Calculated properties

Ca4P6O19 (P-1), fluorine dopant on an oxygen site, 2i Wyckoff site with reduced coordinates (0.18, 0.97, 0.44) by DD-RSH-CAM -> (−1/+1) transition level above the valence band 6.55 eV, (−1/+1) transition level below the conduction band 3.58 eV
Ga2ZnSe4 (P-42m), selenium vacancy by DFT-HSE06 -> (0/+2) transition level above the valence band 1.02 eV, (0/+2) transition level below the conduction band 1.16 eV, (−2/0) transition level above the valence band 2.07 eV, (−2/0) transition level below the conduction band 0.10 eV
CuCdGaS3 (Cm), Cu on Ga's site by r2SCAN with HSE06 band edges (remark: further charges may be stable) -> (−1/0) acceptor level above the valence band 0.41 eV, (−1/0) acceptor level below the conduction band 1.01 eV, (−2/−1) double acceptor level above the valence band 1.17 eV, (−2/−1) double acceptor level below the conduction band 0.25 eV
ordered PbZr0.8Ti0.2O3 (Cm), antisite zirconium on the titanium sublattice by DFT-HSE06 -> (−1/0) acceptor level above the valence band 3.74 eV, (−1/0) acceptor level below the conduction band 0.26 eV